Computed values

When a single water molecule incorporated molecularly or as two hydroxyl groups in melt-quenched amorphous InGaZnO4 (3 K/ps) (at a site beside a void where it rests at charge 0 as two hydroxyls, with O bonded to Ga at 1.92 Å, Zn at 1.96 Å, and O bonded to Ga at 1.92 Å, Zn at 2.06 Å, In at 2.28 Å) is calculated with DD-PBE0 (remark: a learned potential made the glass; not checked against measurements, and a related check on crystals missed; one site in one model), the energy difference ΔE (two hydroxyls minus intact molecule) is -0.92 eV.
When an interstitial water molecule (undissociated or as an OH pair) in a-Ga2O3 (at a site beside a void where it rests at charge 0 as two hydroxyls, with O bonded to Ga at 1.89 Å, Ga at 1.92 Å, and O bonded to Ga at 1.93 Å, Ga at 2.14 Å) is calculated with HSE06 (relaxed in HSE06) (remark: a learned potential made the glass; not checked against measurements, and a related check on crystals missed; one site in one model), the energy difference ΔE (two hydroxyls minus intact molecule) is -0.94 eV.
We ran HSE06 (relaxed in HSE06) on one added water molecule (whole or as two hydroxyls) in amorphous In-Ga oxide (In:Ga = 2:1) (at a site beside a void where it rests at charge 0 as two hydroxyls, with O bonded to Ga at 1.88 Å, Ga at 1.98 Å, and O bonded to In at 2.14 Å, In at 2.20 Å) (remark: a learned potential made the glass; not checked against measurements, and a related check on crystals missed; one site in one model) and found that its energy difference ΔE (two hydroxyls minus intact molecule) is -0.12 eV.
We ran DD-PBE0 on an H2O impurity (one molecule, intact or as two OH) in amorphous 2:1:2 In-Ga-Zn oxide (at a site beside a void where it rests at charge 0 as two hydroxyls, with O bonded to In at 2.10 Å, In at 2.12 Å, and O bonded to Zn at 2.06 Å, Zn at 2.16 Å, In at 2.32 Å) (remark: a learned potential made the glass; not checked against measurements, and a related check on crystals missed; one site in one model; includes a lasting rearrangement of the glass) and found that its energy difference ΔE (two hydroxyls minus intact molecule) is -0.74 eV.
We ran HSE06 on one added water molecule (whole or as two hydroxyls) in amorphous In-Ga-Zn oxide (In:Ga:Zn = 4:1:1) (at a site beside a void where it rests at charge 0 as two hydroxyls, with O bonded to Ga at 2.04 Å, In at 2.34 Å, In at 2.38 Å, and O bonded to In at 2.21 Å, In at 2.24 Å, In at 2.28 Å) (remark: a learned potential made the glass; not checked against measurements, and a related check on crystals missed; one site in one model) and found that its energy difference ΔE (two hydroxyls minus intact molecule) is -0.72 eV.
We ran HSE06 on one added water molecule (whole or as two hydroxyls) in amorphous In-Zn oxide (In:Zn = 1:3) (at a site beside a void where it rests at charge 0 as two hydroxyls, with O bonded to Zn at 2.01 Å, Zn at 2.04 Å, Zn at 2.06 Å, and O bonded to Zn at 2.04 Å, Zn at 2.08 Å, Zn at 2.09 Å) (remark: a learned potential made the glass; not checked against measurements, and a related check on crystals missed; one site in one model) and found that its energy difference ΔE (two hydroxyls minus intact molecule) is -1.25 eV.
We ran r2SCAN on one added water molecule (whole or as two hydroxyls) in amorphous In-Ga oxide (In:Ga = 1:1) (at a site beside a void where it rests at charge 0 as two hydroxyls, with O bonded to Ga at 1.86 Å, In at 2.05 Å, and O bonded to In at 2.12 Å, In at 2.17 Å) (remark: a learned potential made the glass; not checked against measurements, and a related check on crystals missed; one site in one model; includes a lasting rearrangement of the glass) and found that its energy difference ΔE (two hydroxyls minus intact molecule) is -0.55 eV.
We ran HSE06 on one added water molecule (whole or as two hydroxyls) in amorphous In-Ga oxide (In:Ga = 1:2) (at a site beside a void where it rests at charge 0 as two hydroxyls, with O bonded to In at 2.12 Å, In at 2.17 Å, and O bonded to Ga at 1.93 Å, In at 2.19 Å) (remark: a learned potential made the glass; not checked against measurements, and a related check on crystals missed; one site in one model) and found that its energy difference ΔE (two hydroxyls minus intact molecule) is -0.19 eV.